DFT-HSE06 run on Al2SSe2 (space group Cc), on the lattice of Ga2SSe2 finished: calculated energy band gap = 3.67 eV
DFT-r2SCAN run on MoNbTa (space group Imma, #74) finished: mass density = 11.53 g/cm^3, average nearest-neighbour interatomic distance = 2.792 Å, lattice parameter along the a axis = 5.256 Å, lattice constant b = 5.411 Å, unit cell dimension c = 7.490 Å, mean distance between the tantalum site and the 16 closest atoms = 3.155 Å
DFT-PBEsol run on Al₆IrLa (space group P4/mmm, #123) finished: atomic volume = 19.2 Å3/atom
DFT-PBEsol run on ZnRh₃ (space group P4/mmm, #123), at the lattice parameters of Cu₃Zn finished: ρλ perpendicular to the c-axis = 5.465 10⁻¹⁶ Ω m², ρ0 × λ (∥ c) = 7.966 10⁻¹⁶ Ω m²
PET-MAD-S 1.6 (machine-learned potential) run on Cu₂Zn₃V (space group P4/mmm, #123) finished: B0 = 125 GPa
TASK run on ZnRbP (space group P6₃/mmc, #194) finished: conduction-band effective mass = 0.45 m0
HISS run on ZnPd₂Au (space group P4/mmm, #123) (remark: doubtful: it relaxed to a cell whose proportions differ from the given one's by over 8%) finished: calculated energy band gap = 0.00 eV
DFT-PBEsol run on Sr₃P₂ (space group P-3m1, #164) finished: B0 = 39 GPa
MACE-MPA-0 (machine-learned potential) run on InAuPt₂ (space group P4/mmm, #123) finished: lowest optical-branch frequency at the BZ center (negative for an imaginary mode) = 69.34 cm-1
DFT-r2SCAN run on Ag2CdSiS4 (space group I-42m) finished: conduction-band effective mass = 0.21 m0
DFT-PBEsol run on GaHf₂ (space group I4/mcm, #140) finished: ρ0 × λ (∥ c) = 8.302 10⁻¹⁶ Ω m²
PBEsol+SOC run on WTaN (space group P31m, #157) finished: DOS within ~0.2 eV of EF = 0.468 states/eV per atom
DFT-PBEsol run on B₄P₂AsSb (space group P-4m2, #115) (remark: doubtful) finished: direction-averaged optical dielectric constant = 10.36, long-wavelength index of refraction (isotropic average) = 3.218
DFT-HSE06 run on arsenopyrite-type IrN₂, under uniaxial strain of +1.2% in the [010] direction finished: atomic volume = 9.1 Å3/atom
DFT (LDA) run on Al₂GaInSb₄ (space group I-4, #82) finished: harmonic mean of the directional hole effective masses = 0.083 m0
DFT-HSE06 run on CrW₃Si₂C₆ (space group P3m1, #156) finished: heat of formation = 0.44 eV atom⁻¹
DFT-PBEsol run on Bi₂SnHg (space group I-42d, #122) finished: heat of formation = 0.13 eV atom⁻¹
DFT-r2SCAN run on Ni₂SrBaSi₂ (space group Imma, #74) finished: heat of formation = -0.52 eV atom⁻¹
DFT-r2SCAN run on WSnBaO₆ (space group P312, #149) finished: static relative permittivity = 15.4
r2SCAN+SOC run on Ti₃C₂ (space group P-3m1, #164), at the lattice parameters of Zr₃C₂ finished: calculated energy band gap = 0.00 eV
DFT-HSE06 run on NbAlO₄ (space group F-43m, #216) finished: lowest optical-branch frequency at the BZ center (negative for an imaginary mode) = 56.74 cm-1
r2SCAN+D3(BJ)-ATM run on Sn₂Ba₄SeS₇ (space group P1, #1) finished: direction-averaged optical dielectric constant = 4.610, long-wavelength index of refraction (isotropic average) = 2.147
DFT-r2SCAN run on Zn₂Sn₂AsBiSb₂ (space group C2, #5) finished: atomic volume = 30.6 Å3/atom
N12 run on Ga₂NAs (space group P3m1, #156) (remark: without LO-TO splitting) finished: highest optical phonon frequency at Γ = 612 cm-1